{"compound": "tetragonal SrCu2SiS4", "space_group": "I-42m, tetragonal", "method": "SOGGA", "remark": "doubtful: it includes the strain energy of another functional's geometry", "formation energy [eV/atom]": -0.89}
{"compound": "trigonal InAl5P3Sb3", "space_group": "P3m1, trigonal", "method": "AK13", "calculated band gap [eV]": 0.70}